First-principles data

Q: What does r²SCAN with HSE06 band edges give for interstitial H in orthorhombic SrCaSn (Pnma, #62) (remark: further charges may be stable)?
A: The transition level above valence band (+1/-1) is 0.08 eV and the transition level below conduction band (+1/-1) is 0.59 eV.